First-principles data

We ran r2SCAN meta-GGA on BeSiB2P4 (114) in No. 82 (remark: may be polar) and found that its E_surf is 1.7 J/m².